DFT results

rev-vdW-DF2 predicts that atomic Cl adsorbed on Sc/Si-terminated ScSi(010) (axes c < a < b) (remark: the program warned about an electronic state) has a shortest interfacial Cl–Sc bond, adsorbate Cl to surface Sc of 2.62 Å.